Simulation summary

## TaNb2Pd8 (C2/m)
r²SCAN results
L* (CIELAB colour): 79
a* value: 0.00
color parameter b*: 0.00
C*: 1

## Ti5N2 (C2/c)
r²SCAN results
L* (CIELAB colour): 76
a* value: -2
color parameter b*: 1
C*: 2